Simulation summary

[B3LYP-D4/C-PCM] second intermediate in the aqueous cleavage of the Ge-Ge bond of GeH2(OH)-GeH3 (a cluster model of germanium) by OH⁻, 3 further explicit waters, etchant at 1 mol/L, associative path; at this point: with the bond broken and a new group on the center: Ge-Ge distance (bond to the leaving group) = 4.225 Å
[B3LYP-D4/C-PCM] the second transition state in the aqueous cleavage of the Ge-Ge bond of Ge(GeH3)(SiH3)(OH)-GeH3 (a cluster model of SiGe) by HF2⁻, 3 further explicit waters, etchant at 1 mol/L, direct path with no adduct; at this point: Ge-F forms and 3 H transfers: Ge-Ge distance (bond to the leaving group) = 4.499 Å, magnitude of the imaginary frequency = 580 cm-1, Ge-F distance (forming bond) = 2.279 Å, angle between the forming bond and the bond to the leaving group = 94 degrees
[B3LYP-D4/C-PCM] transition state in the aqueous cleavage of the Ge-Ge bond of GeH2(GeH3)-GeH3 (a cluster model of germanium) by H2F3⁻, 3 further explicit waters, etchant at 1 mol/L, direct path with no adduct; at this point: Ge-F forms, Ge-Ge breaks and 3 H transfers: Ge-Ge distance (bond to the leaving group) = 3.528 Å, magnitude of the imaginary frequency = 830 cm-1, Ge-F distance (forming bond) = 1.847 Å, angle between the forming bond and the bond to the leaving group = 171 degrees
[B3LYP-D4/C-PCM] intermediate in the aqueous cleavage of the Ge-Ge bond of Ge(GeH3)3-GeH3 (a cluster model of germanium) by HF2⁻, 3 further explicit waters, etchant at 1 mol/L, direct path with no adduct; at this point: with the bond broken and a new group on the center: Ge-Ge distance (bond to the leaving group) = 3.627 Å, Ge-F distance (new bond) = 1.929 Å, angle between the new bond and the bond to the leaving group = 167 degrees
[B3LYP-D4/C-PCM] first transition state in the aqueous cleavage of the Ge-Ge bond of GeH3-GeH3 (a cluster model of germanium) by OH⁻, 3 further explicit waters, etchant at 1 mol/L, direct path with no adduct; at this point: Ge-O forms, Ge-Ge breaks and H transfer: Ge-Ge distance (bond to the leaving group) = 3.008 Å, magnitude of the imaginary frequency = 62 cm-1, Ge-O distance (forming bond) = 1.944 Å, angle between the forming bond and the bond to the leaving group = 176 degrees
[B3LYP-D4/C-PCM] first intermediate in the aqueous cleavage of the Ge-Ge bond of GeHF2-GeH3 (a cluster model of germanium) by HF2⁻, 3 further explicit waters, etchant at 1 mol/L, associative path; at this point: adduct: Ge-Ge distance (bond to the leaving group) = 2.438 Å
[B3LYP-D4/C-PCM] the second intermediate in the aqueous cleavage of the Ge-Ge bond of GeH(GeH3)F-GeH3 (a cluster model of germanium) by F⁻, 3 further explicit waters, etchant at 1 mol/L, associative path; at this point: with the bond broken and a new group on the center (remark: a structure keeps a stray imaginary mode): Ge-Ge distance (bond to the leaving group) = 4.643 Å, Ge-O distance (new bond) = 2.221 Å, angle between the new bond and the bond to the leaving group = 42 degrees
[B3LYP-D4/C-PCM] intermediate in the aqueous cleavage of the Ge-Ge bond of Ge(GeH3)3-GeH3 (a cluster model of germanium) by OH⁻, 3 further explicit waters, etchant at 1 mol/L, direct path with no adduct; at this point: with the bond broken and a new group on the center: Ge-Ge distance (bond to the leaving group) = 4.152 Å, Ge-O distance (new bond) = 1.857 Å, angle between the new bond and the bond to the leaving group = 52 degrees